DFT results

Q: What does HSE12s give for the (100) surface of RuCo2Ni2 [C2/m] (10.8 Å film) (remark: doubtful: it includes the strain energy of another functional's geometry)?
A: The surface energy σ is 1.77 J m-2.